How well do first-principles methods describe RhSe2 (Pnma)?

### Band gap
| source | value | notes |
|---|---|---|
| HSE06 | 0.31 eV | calculated |
| r²SCAN | 0.00 eV | calculated |
| experiment | 0.6 eV | optical gap, IrSe2 structure, polycrystal, n-type |